Computed values

optB86b-vdW on r²SCAN geometries gives dissolved Ga in MoN (space group Pnma) (rich limits set by the pure elements or spontaneous vacancies, ignoring other compounds) (remark: not checked against measurements; the perfect host can distort, which makes this less sure; this route is in doubt) an equilibrium Ea for interstitial diffusion from the ground-state site, Mo-rich of 7.34 eV and an equilibrium Ea for interstitial diffusion from the ground-state site, N-rich of 8.42 eV.

RPBE on r²SCAN geometries gives solute Pd atoms in WC (space group P-6m2, #187) (rich limits from the elemental reference phases or the onset of spontaneous vacancy formation, neglecting secondary compound phases) (remark: not checked against measurements) an equilibrium Ea for interstitial diffusion from the ground-state site, W-rich of 9.23 eV and an equilibrium Ea for interstitial diffusion from the ground-state site, C-rich of 9.64 eV.

RPBE on r²SCAN geometries gives solute Ir atoms in TaN (space group P-6m2, #187) (rich limits from the elemental reference phases or the onset of spontaneous vacancy formation, neglecting secondary compound phases) (remark: not checked against measurements) an equilibrium Ea for interstitial diffusion from the ground-state site, Ta-rich of 9.09 eV and an equilibrium Ea for interstitial diffusion from the ground-state site, N-rich of 10.98 eV.